First-principles data

## Ba<sub>2</sub>GeTe<sub>5</sub> (Cm), neutral vacant Ge site (Va<sub>Ge</sub>), 32 atoms per supercell, pure elements as reference
SevenNet-0 (machine-learned potential) results
ΔE<sub>f</sub>: 0.61 eV